DFT results

adsorbate-free Si(001)-(2×1) strained biaxially by +3.0% in the surface plane, reaction Ge (second layer) + Si (top layer) → Ge (top layer) + Si (second layer) (direct exchange between the top two layers; the two bonded atoms swap places directly, with no adatom or vacancy to help), cell cross-section 2.51 nm² parallel to the surface / RPBE//r2SCAN+rVV10 (remark: not checked against measurements; a bare dimer is flat rather than buckled in some state; a higher saddle may lie on the way; a structure isn't fully relaxed; on this stretched face a flat dimer may be lower; other bonds change too) / Ea,rev (largest minimum-to-saddle rise) 1.84 eV
Si dangling bond back-bonded to two Si and one O near the HfO₂/Si(001) interface, 0.4 Å into the Si from interface 1, the upper (001) face of Si against HfO2, total charge 0, reaction: Si• + HCl → Si-Cl + H / HSE06 (remark: one path at one site in one model; the released atom ends up bonded, not free; an end point may not be fully relaxed; the climb out of an intermediate well exceeds this barrier; more than one step, with one saddle converged; the path dips below its end; the products have a lower arrangement; not checked against measurements) / back-reaction barrier, Eb,rev 0.83 eV